Simulation summary

We ran r²SCAN+rVV10 on one triplet O2 molecule in glassy Nb2O5 (remark: not checked against measurements; a learned potential made the glass; the search can miss sites where the gas takes an electron or reacts; in some cells counted from a lower form of the glass) and found that its insertion energy at the most favorable site (from the gas phase, negative when bound, median across 5 cells) is -0.16 eV and its incorporation energy with zero-point correction at the most stable site (from the free gas, negative if exothermic, median over 5 cells) is -0.12 eV.